Simulation summary

Calculations on RuCuLi₂F₈ (space group Cmmm, no. 65) with r2SCAN+U yield a largest spin moment within a sphere of 1.16 μB.

With r2SCAN+rVV10, we obtain for PuAgRbSe₂S (space group P2₁/m, no. 11) a largest spin moment within a sphere of 4.17 μB.

With DFT (r2SCAN), we obtain for Sc4FeRu (space group P4/mmm) a largest spin moment within a sphere of 1.86 μB.

Calculations on ilmenite-type sodium manganese trichloride with r2SCAN+U yield a largest spin moment within a sphere of 4.50 μB.

With r2SCAN+U, we obtain for Ba2CuMoO6 (space group C2) a largest spin moment within a sphere of 0.67 μB and a best other order less best altermagnet of -0.7 meV per magnetic atom.

With DFT (r2SCAN), we obtain for LaCuO3 (space group P4/mbm) a largest spin moment within a sphere of 0.69 μB and a best other order less best altermagnet of -60 meV per magnetic atom.

Calculations on EuLaLiSe₃ (space group C2/m, no. 12) with r2SCAN+rVV10 yield a largest spin moment within a sphere of 6.83 μB.

With DFT (r2SCAN), we obtain for Rh₃VLa₂As₄ (space group P-4m2, no. 115) a largest spin moment within a sphere of 2.10 μB.